Computed values

Formula; Symmetry; System; Functional; Remark; Result
zirconium titanium palladium silicide (ZrTiPd2Si4); Pm, no. 6; substitutional As on the Si site (As_{Si}) (site 1 of 4), sublattice concentration 1/16; r2SCAN; -; DOS near E_F (about ±0.4 eV) 0.339 states/eV per atom
CuAu-type NiPt; -; -; CHGNet 0.3.0 (machine-learned potential); -; average volume per atom 13 A^3/atom
Hf2S2SeTe; P3m1, no. 156; substitutional I on the Te site (I_{Te}), sublattice concentration 1/4; SevenNet-0 (machine-learned potential); doubtful: it includes the strain energy of another functional's geometry; substitutional energy -0.3 eV
ordered GaAs0.5Sb0.5(11-20) surface; P3m1, no. 156; 4.2 Å thin film; vdW-DF2; -; ionization energy 5.3 eV
InGaNAs; Pmc21, no. 26; -; RPBE; -; theoretical E_g 0.0 eV
GaTeCl; Pnnm; neutral H interstitial, 24-atom cell, from the pure elements; PBE+D3(BJ); -; E_f 1.8 eV
sinoite (Si2N2O); -; substitutional As on the O site (As_{O}), sublattice concentration 1/6; PBEsol; -; "net μ_spin per cell 1 μ_B; maximum local spin moment 0.366 μ_B"
InSb; I-4m2; Pb substituting for In, under +1.5% of biaxial strain in the (001) plane, 6.25% Pb; PBEsol; -; "lattice parameter a 4.662 angstrom; unit-cell edge length c 6.499 angstrom; doped-site bond distance d_avg, averaged over the 4 nearest neighbours 2.962 angstrom; relative change in mean atomic volume 0.901 %"